First-principles data

Formula; Case; Theory; on-site IFC of Pd (softest axis) [eV/Å²]; on-site IFC of Pd (intermediate axis) [eV/Å²]; Largest eigenvalue of the on-site force-constant matrix of Pd [eV/Å²]
wurtzite zinc oxide; Pd-on-Zn substitution, defect charge +1, spin magnetic moment 3 μ_B; r2SCAN; 10.3; 11.8; 11.8